Calculated properties

Q: What does PBEsol ΔSCF on r²SCAN+rVV10 geometries give for a B atom (in B2H5; bonded to 3 H and B, and to 3 W of the surface) of the adsorbed product of the step B2H6 → H* + B2H5* (B2H6 dissociates at its B-H bond) on bare (110)-oriented tungsten surface (coverage = 0.88/nm2) (remark: its lab check passed, but had no case like this; the product may have lower forms)?
A: The B 1s binding energy (referenced to the Fermi level, calibrated to one measured line) is 189.91 eV.

Q: What does HSE06 ΔSCF on r²SCAN+rVV10 geometries give for a B atom (bonded to 4 H and B; 1.8 Å above the adsorbate-free surface's top heavy atom) of intact adsorbed B2H6 on adsorbate-free β-Si₃N₄(0001) (coverage = 0.67/nm2) (remark: its lab check passed, but had no case like this; the surface is metastable, as it has a lower form; at best metastable, as a reacted form is lower)?
A: The EB(B 1s) (adsorbate-free surface E_vac = 0, calibrated to one experimental line) is 196.84 eV.

Task: estimate the HSE06 ΔSCF on r²SCAN+rVV10 geometries result for a B atom (in BCl2; bonded to 2 Cl, and to O of the surface) of reacted BCl3 (split into BCl2 (on O) and CH3Cl (with CH3 from the slab, with no bond to the surface)) on α-cristobalite SiO₂(101) surface with 4.9 OCH₃ groups per nm² (coverage = 0.61/nm2) (remark: its lab check passed, but had no case like this; other products may be lower).
Answer: EB(B 1s) (adsorbate-free surface E_vac = 0, calibrated to one experimental line) 198.13 eV

Task: estimate the HSE06 ΔSCF on r²SCAN+rVV10 geometries result for a B atom (in BCl2; bonded to 2 Cl, and to F of the surface) of reacted BCl3 (split into BCl2F (with F from the slab, with no bond to the surface) and Cl (on Si)) on Si(111) surface with each outermost Si atom capped by one F atom (coverage = 0.87/nm2) (remark: its lab check passed, but had no case like this; an idealized termination; other products may be lower).
Answer: EB(B 1s) (adsorbate-free surface E_vac = 0, calibrated to one experimental line) 199.89 eV